{"formula": "interstitially O-doped asymmetric Σ75 52.2° (3 -4 0)/(2 -11 10) GB of CsCl-type NiAl", "case": "site 2 of 141, sorted from most to least stable with an ML potential, 0.81 solute atoms nm⁻²", "xc": "DFT-PBEsol", "remark": "not checked against measurements; counted from an added atom in the bulk, though it's lower there on a host's site; may depend on the cell's size", "segregation energy from an interstitial site in bulk NiAl (negative if bound) [eV]": -1.79}
{"formula": "bare monoclinic ZrO2(-111)", "case": "intact adsorbed H2O, coverage 0.75 per nm²", "xc": "r2SCAN on r2SCAN+rVV10 geometries", "remark": "at best metastable, as a reacted form is lower", "adsorbate-induced VL shift vs. the surface before adsorption [eV]": -0.19}
{"formula": "reaction TiCl₄* + SiI₃* → TiCl₃* + SiClI₃* on Si-terminated C49-TiSi₂(021) (axes a < c < b)", "xc": "optB88-vdW//rev-vdW-DF2", "remark": "the same calculation in rev-vdW-DF2 missed its lab check; the surface itself rearranges; an adsorbate has partly split; close to its periodic image, so may depend on the cell's size; DFT didn't follow the whole path", "E_a relative to separately adsorbed reactants [eV]": 0.39}
{"formula": "Pd_i in amorphous W₃₆Si₁₄N₅₀", "case": "initial guess: largest voids, structure relaxed, mean across sites", "xc": "PBEsol on r2SCAN geometries", "remark": "not checked against measurements; a learned potential made the glass; an estimate, as the glass settled further at some sites", "solution energy relative to bulk Pd [eV]": 0.38}
{"formula": "β-phase Ga₂O₃ (C2/m) doped on Ga sites to Ta/(Ta + Ga) = 2.5 at.% (9.5×10²⁰ Ta atoms/cm³)", "case": "neutral dopant in a periodic supercell, site coordinated by 6 O, undoped r2SCAN lattice parameters, C_s site symmetry, without SOC", "xc": "TASK on r2SCAN geometries", "remark": "the same calculation in HSE06 missed its lab check", "calculated doping-induced band gap change between the host-like band edges [eV]": 0.054}
{"formula": "the reaction CH3CH2OH* → CH2CH2OH* + H* on Rh(111) precovered with 1.3 hfac per nm²", "case": "1.57 nm² cell, hfac: hexafluoroacetylacetonate", "xc": "harmonic transition-state theory on RPBE//rev-vdW-DF2", "remark": "any barrier to entering the layer is left out", "base-10 logarithm of the reaction probability per incident gas molecule at 300 °C, if not blocked by the layer": -10.6}
{"formula": "bare Cu(111)", "case": "C atom (in C6H5CoO; bonded to O and Co, and to Cu of the surface) of the adsorbed product of the step CoCp(CO)2 → Co(C5H5)(CO)* + CO*, coverage 1.14 per nm²", "xc": "r2SCAN ΔSCF on r2SCAN+rVV10 geometries", "remark": "not checked against measurements; not fully relaxed in its magnetic state; the product may have lower forms", "C 1s binding energy shift vs. C bound to O and Co in gaseous CpCo(CO)2 (adsorbate-free surface's work function added) [eV]": -2.27, "initial-state part of the C 1s shift (relative to C bonded to O and Co in gaseous CoCp(CO)2, after adding the adsorbate-free surface's work function) [eV]": 0.68, "final-state (screening) part of the C 1s shift (relative to C bonded to O and Co in gaseous CoCp(CO)2, after adding the adsorbate-free surface's work function) [eV]": -2.95}
{"formula": "single Na atom adsorbed on monolayer MoSe₂", "xc": "transition-state theory on HSE06//r2SCAN+rVV10 with r2SCAN+rVV10's prefactor", "remark": "the same calculation in r2SCAN+rVV10 missed its lab check on barriers", "surface-diffusion hop rate per path, lowest-barrier direction, 25 °C [s⁻¹]": 2.6e+10, "surface-diffusion hop rate per path, lowest-barrier direction, 100 °C [s⁻¹]": 6.6e+10}
{"formula": "Ga₂(C₃H₇S)₆(s) (C₃H₇S = CC(C)[S-], SMILES)", "case": "molecular crystal, sp. gr. P-1, primitive cell with 1 formula unit, packing borrowed from the Al analogue (hypothetical), fully ordered model of a disordered crystal", "xc": "PBE0-D4//rev-vdW-DF2", "remark": "the same calculation in rev-vdW-DF2 missed its lab check on differences between like compounds; melting and decomposition are ignored; this method overstates metal-organics' vapor pressures, on average over tenfold", "log10 vapour pressure (Pa) at 25 °C": -4.2, "log10 vapour pressure (Pa) at 125 °C": 1.9, "log10 vapour pressure (Pa) at 175 °C": 3.9, "log10 vapour pressure (Pa) at 225 °C": 5.5, "temperature for a sublimation pressure of 1 Torr [K]": 404}
{"formula": "SiO₂ on (110) silicon", "case": "O atom (bonded to 2 Si at 1.61 to 1.62 Å with an angle of 165°; 2.4 Å from the defect's centre; 3.0 Å into the amorphous SiO2 from the interface) at an O vacancy (charge 0; 0.9 Å into the amorphous SiO2 from the interface) in a stack", "xc": "PBEsol ΔSCF on HSE06 geometries", "remark": "atoms' shifts narrowly missed their lab check; one small model of the interface", "O 1s core-level shift with respect to the mean binding energy in the interior of a-SiO₂ without the defect [eV]": -0.32, "O 1s initial-state shift with respect to the average binding energy in the interior of the amorphous SiO₂ without the defect [eV]": 0.16, "O 1s CLS, screening part (ref. mean line inside defect-free a-SiO₂) [eV]": -0.48}
{"formula": "non-crystalline In–Ga–Zn oxide with [In]:[Ga]:[Zn] = 1:1:2", "case": "O atom (bonded to 2 Ga and 2 Zn at 1.96 to 2.07 Å), pristine, quenched model 7", "xc": "r2SCAN with semicore states", "remark": "such values missed their lab check; a learned potential made the glass", "¹⁷O NMR quadrupolar coupling parameter C_Q [MHz]": 3.40}
{"formula": "polar orthorhombic (Pca21) HfO2 with Tb on 6.25% of the cation sites and compensating vacancies on 1.56% of the O sites", "case": "stress-free, one quasi-random Hf30Tb2O63 cell, single domain, axis 1 the long one and 3 along the polarization as counted from fluorite", "xc": "DFT (LDA)", "remark": "not checked against measurements", "elastic constant C11 [GPa]": 405, "elastic constant C22 [GPa]": 397, "elastic constant C33 [GPa]": 387, "elastic constant C23 [GPa]": 135, "elastic constant C13 [GPa]": 133, "elastic constant C12 [GPa]": 166}
{"formula": "AlSb (F-43m) with Cd on 6.25% of the Al sites (1.1×10²¹ cm⁻³)", "case": "periodic array of neutral dopants, at the undoped r2SCAN+rVV10 lattice", "xc": "DFT-r2SCAN", "remark": "not checked against measurements", "mean normal strain (ε_xx + ε_yy + ε_zz)/3 on freeing the cell [%]": 0.263, "ratio of linear lattice strain to dopant concentration, ε/N [Å^3]": 2.46, "calculated energy gap change attributable purely to doping-induced lattice strain [eV]": 0.011}
{"formula": "water attack on SiH(SiH₃)(OH)-H (a cluster analogue of silicon) with Si–H bond rupture in aqueous media", "case": "associative pathway in pure water, 3 extra explicit H2O", "xc": "LC-ωPBE-D3(BJ)/SMD//B3LYP-D4", "remark": "this method missed its lab check", "activation free energy at 25 °C (largest rise from the reactants or any earlier minimum) [kJ mol⁻¹]": 106.8, "log10 k (Eyring, per bond, k in s⁻¹, 25 °C, pure water)": -5.9}
{"formula": "hafnon (HfSiO₄)", "case": "hydrogen-silicon pair (Hᵢ–Si_Hf), charge 0, spin 1/2, about C1 symmetry, nucleus: O with 2 Si at 1.66 to 1.68 Å and 1 Hf at 2.31 Å, 1.68 Å from the atom with the most spin", "xc": "r2SCAN on HSE06 geometries", "remark": "this charge is never the stable one; in a test radical the isotropic part was over 25% off the all-electron value", "¹⁷O isotropic hyperfine coupling constant [MHz]": -50.7, "anisotropic ¹⁷O hyperfine coupling constant b (A∥ = a + 2b) [MHz]": -7.03}
{"formula": "the reaction Al(N(CH3)2)I* → Al(N(CH3)2)* + I* on Al-terminated D023-ZrAl3(110)", "xc": "r2SCAN+rVV10//rev-vdW-DF2", "remark": "this method puts whole depositions too far uphill", "ΔE_r (each adsorbed species calculated separately) [eV]": 0.31}